## clean (110) surface of AlSb, neutral P atom on Sb's site, slab model with a 1.61 nm² lateral cell
RPBE//r2SCAN+rVV10 results
remark: r2SCAN+rVV10 missed its lab check
segregation energy from the sixth atomic layer to the top atomic layer, negative if favourable: 0.22 eV
segregation energy from the sixth atomic layer to the second atomic layer, negative if favourable: -0.07 eV
subsurface segregation energy from layer 6 to layer 3, negative if favored: 0.08 eV
E_seg, 6th → 4th layer (negative if favorable): -0.01 eV

## bare In0.5Ga0.5As(110), O atom (bonded to As and Ga of the surface) of adsorbed atomic O, coverage 0.69 per nm²
r2SCAN+rVV10 results
remark: the alloy is an ordered stand-in; a bond of the surface opens
interatomic distance of the O-As bond (adsorbate to substrate): 1.80 Å
interatomic distance of the O-Ga bond (adsorbate to substrate): 1.81 Å
vertical distance above the highest heavy atom of the adsorbate-free surface: 0.0 Å

## amorphous In-Zn-O with In:Zn = 2:1, O atom (bonded to 3 In and 1 Zn at 2.05 to 2.17 Å), defect-free, melt-quenched sample 3
r2SCAN with semicore states results
remark: such values missed their lab check; a learned potential made the glass
¹⁷O C_Q: 1.71 MHz

## Si(100)-(2×1), with one H on each dimer atom, then modified (H replaced by I: 6.8 per nm²), recoil ejection of I from the surface, kick along the outward normal to the I atom, which has 1 I-Si bond to the surface and is outermost, 1.18 nm² cell at 0 K, one trajectory after a recoil of 3.732 eV
r2SCAN molecular dynamics results
attractive force drawing I back to the surface after 23.62 fs: 1.83 eV/Å
attractive force drawing I back to the surface after 47.47 fs: 1.85 eV/Å
attractive force drawing I back to the surface after 79.26 fs: 1.56 eV/Å
attractive force drawing I back to the surface after 122.98 fs: 0.58 eV/Å
attractive force drawing I back to the surface after 174.65 fs: 0.22 eV/Å

## titanium nitride (Ti2N) (space group P42/mnm, No. 136), interstitial He, alternative low-energy configuration, He coordinated to 4 Ti and 4 N, 1.93 Å from the closest Ti site of the defect-free lattice
PBEsol on rescaled r2SCAN geometries results
remark: not checked against measurements
energy above the r2SCAN ground-state configuration (He coordinated by 4 Ti and 1 N, ZPE not included): -0.04 eV

## the reaction Si3H8* → SiH3SiH2* + SiH3* on Ni/Si-terminated NiSi(111) precovered with 2.6 PF3 per nm², 1.16 nm² cell
optB88-vdW//rev-vdW-DF2 results
remark: the same calculation in rev-vdW-DF2 missed its lab check on clean surfaces' barriers; an adsorbed state may be short-lived; the layer rearranges into a higher form than its reference, and a lower one may exist; a lower path, on which other bonds change too, may exist
activation energy (Ea) relative to the adsorbed reactant state: 1.31 eV

## gaseous InMe3(PMe3), name: trimethyl(trimethylphosphine)indium
binary-encounter-Bethe (BEB) theory on Hartree-Fock orbitals with an ωB97M-V threshold results
remark: this method missed its lab check
total electron-impact ionization cross section at the peak: 25.9 Å²

## SiHCl2 adsorbed on Si-terminated IrSi(011) (axes b < a < c) carrying 5.1 preadsorbed F per nm², slab area 1.57 × 10⁻¹⁴ cm² per cell
RPBE//rev-vdW-DF2 results
remark: the same calculation in rev-vdW-DF2 missed its lab check on clean surfaces; an adsorbed state may be short-lived
E_ads − E_ads(clean surface), positive if weaker: 0.81 eV

## Ti (space group P63/mmc, No. 194), unsupported (0001) film with a thickness of 5.1 nm, made, 22-monolayer film, J ∥ [1-100], 300 K
r2SCAN results
remark: not checked against measurements; magnetic here, unlike the bulk, perhaps spuriously; functionals differ widely on its moments
Sharvin conductance per width GSh/W at a Fermi-level offset of -0.2 eV: 34.3 G₀/nm
Sharvin conductance per width GSh/W at a Fermi-level offset of -0.1 eV: 35.4 G₀/nm
Sharvin conductance per width GSh/W at a Fermi-level offset of +0.1 eV: 43.6 G₀/nm
Sharvin conductance per width GSh/W at a Fermi-level offset of +0.2 eV: 56.3 G₀/nm

## surface obtained from bare amorphous Al2O3 by removing 2.7 O per nm² and filling the vacated sites with S, periodic surface cell, 1.11 nm² in area
r2SCAN+rVV10 results
remark: a rebuilt layer, which a real surface needn't reach; from a provisional projection; one patch of a glass that a learned potential made
initial-state average ICOHP of the back bonds to O left unbroken, for surface Al that gains 1 added S neighbours: -5.65 eV
average Al-O back-bond ICOHP after surface modification (unbroken bonds, surface Al with 1 added S): -5.54 eV

## single Ag adatom at an A step (with a square microfacet) of Pd(111)
transition-state theory on PBEsol results
remark: the same calculation in r2SCAN+rVV10 missed its lab check on barriers
step-edge diffusion hop rate per path along the lower side of the step at 25 °C: 7.3e+06 s⁻¹
step-edge diffusion hop rate per path along the lower side of the step at 100 °C: 9.7e+07 s⁻¹
step-edge diffusion hop rate per path along the lower side of the step at 250 °C: 1.9e+09 s⁻¹
step-edge diffusion hop rate per path along the lower side of the step at 400 °C: 9.5e+09 s⁻¹

## amorphous phase of In-Ga-Zn-O with 1:4:1 cation stoichiometry, O atom (neighbours Ga at 1.91 Å (which has 5 O), In at 2.13 Å (5 O), In at 2.16 Å (6 O)), sample 4, generated by quenching, no defect introduced, smeared by 1 eV, energy axis anchored to the peak position measured for ZnO
LAK with a full core hole on r2SCAN geometries results
remark: not checked against measurements; a learned potential made the glass
X-ray absorption cross-section σ at O K-edge peak 1 of 3: 0.94 Mb
σ_peak (O K-edge, 2nd of 3 peaks): 0.54 Mb
σ_peak (O K-edge XAS, peak 3 of 3): 0.67 Mb

## Σ3 (112)[1-10] symmetric tilt CSL boundary in CsCl-type RhAl with Rh substituted by Ge, solute swapped for a Rh atom 1.4 Å from the plane of the boundary, one per 0.87 nm² of boundary area
r2SCAN results
remark: not checked against measurements
bulk-to-segregation-site energy difference for the solute, substitutional in bulk RhAl as reference (negative = exothermic segregation): -1.30 eV

## tantalum carbide (TaC) (space group Fm-3m, No. 225), He bound to the Ta vacancy, He adjacent to 6 C, incl. Ta vacancy formation, μ_He from He(g), μ_Ta from pure Ta
r2SCAN+rVV10 on rescaled r2SCAN geometries results
remark: not checked against measurements
dissolution energy neglecting zero-point vibrations: 4.47 eV
impurity solution energy after r2SCAN zero-point correction: 4.58 eV

## beta-Ga2O3 (space group C2/m, No. 12), Fe-Al pair (Fe(Ga)–Al(Ga)), charge +1, spin 2, on the Ga site with 6 O at a mean 2.00 Å and the Ga site with 6 O at a mean 2.00 Å, about C1 symmetry, nucleus: O with 2 Ga at 1.87 to 1.99 Å, 1 Al at 1.97 Å and 1 Fe at 2.18 Å, 2.18 Å from the atom with the most spin
HSE06 results
remark: the ground state is unsure
spin-up minus spin-down p occupation in the atom's PAW sphere: 0.073 electrons

## InP(110) at zero adsorbate coverage, etch step *InCl + HCl(g) → *InCl-Cl + H (on 1 P), where Cl is shared with In (HCl splitting its H-Cl bond; once the site has reacted with 1 HCl), periodic surface cell, 1.47 nm² in area
ωB97M-V//r2SCAN+rVV10 results
remark: not checked against measurements; a higher saddle may lie on the way; the product is barely a minimum; the saddle covers only a later part of the step; the saddle covers only part of the step
Ea,rev: 0.00 eV

## amorphous In-Ga-O with In:Ga = 1:2, O atom (bonded to 1 In and 3 Ga; 2.75 Å from the defect) at an O vacancy holding two H (charge +2; as one H on metal and a hydroxyl; the missing O was bonded to 1 In and 2 Ga; nearest metals Ga at 1.9 Å, In at 2.2 Å, Ga at 2.5 Å, Ga at 2.8 Å and Ga at 3.6 Å)
LAK on r2SCAN geometries results
remark: such values missed their lab check; a learned potential made the glass
¹⁷O C_Q: 1.95 MHz

## perovskite (BaZrO3)_8 containing 1 substitutional Si at Zr positions, P1 crystal, free of mechanical stress
PBEsol results
remark: not checked against measurements; its symmetry isn't settled
computed bandgap: 3.14 eV

## suspended 6-cation-layer-thick TiO2 membrane cut parallel to the (101) plane of anatase (I41/amd), unpassivated slab, 2×1 in-plane supercell, 1 Be in place of Ti and 1 missing O per 39 Å², dopants in the second cation plane
r2SCAN+rVV10 results
remark: not checked against measurements; the k-mesh can miss a band edge
ionization potential (IP) at the face nearest the dopants: 7.96 eV
ionization energy at the surface far from the dopants: 7.38 eV
dopant-side electron affinity: 5.59 eV
E_vac − E_CBM at the far surface: 5.01 eV
computed bandgap (counting any surface states): 2.36 eV

## MgZnO2 (Pmc21) with 6.25% of the Mg sites occupied by Nb (1.3×10²¹ cm⁻³), ordered alloy, periodically repeated neutral dopants, lattice constants fixed at the undoped r2SCAN values, no SOC
HSE06 on r2SCAN geometries results
remark: this method missed its lab check
Fermi energy EF above the valence-band maximum (VBM): 4.821 eV
blue shift of the absorption edge: 0.986 eV
electron optical effective mass: 0.482 m_e
unscreened plasma energy ħω_p: 1.95 eV

## HfSiO4 (space group I41/amd, No. 141), vacancy-Si pair (V(O)–Si(Hf)), charge state +2
r2SCAN results
remark: such values missed their lab check; the frozen core may make Si's shifts 10 to 20% too large
initial-state chemical shift of the silicon 2p binding energy for one atom 1.3 Å from the centre of the defect, referenced to the perfect lattice: 3.04 eV
initial-state chemical shift of the silicon 2p binding energy for one atom 3.1 Å from the centre of the defect, referenced to the perfect lattice: 0.41 eV
initial-state chemical shift of the silicon 2p binding energy for one atom 3.8 Å from the centre of the defect, referenced to the perfect lattice: 0.71 eV

## bare (110)-oriented Mo, band of the umbrella of CH3 bonded to N (mixed with the antisymmetric deformation of CH3 bonded to Mo and Si; 2 modes per cell) at the reacting site after the step SiMe3(NMe2) → SiMe3* + NMe2*, computational cell 1.1 nm² in area
r2SCAN+rVV10 results
remark: the product may have lower forms
band composition (share of the assigned motion): 70 %

## HCl-dosed α-quartz SiO2(0001) (9.7 geminal silanols nm⁻², 5.6 HCl nm⁻²), one impact of a neutral 25 eV Ar atom, normal incidence, aimed 0.1 Å from the highest Si atom, on a line passing 1.22 Å from an Cl 0.6 Å above the top and 0.10 Å from an Si 1.1 Å below the top, slab at 0 K, depths below the host's highest atom, negative above it
r2SCAN molecular dynamics results
remark: the total energy wasn't well conserved; one trajectory, not a mean
substrate kinetic energy Ek at 329.4 fs: 5.52 eV
substrate kinetic energy Ek at 532.6 fs: 3.65 eV

## ZnO in the NaCl (B1) structure containing 25% sodium and 25% indium on the metal sites, unstressed, disorder represented by a single Zn24Na12In12O48 quasirandom cell
LDA results
remark: not checked against measurements
a: 4.393 Å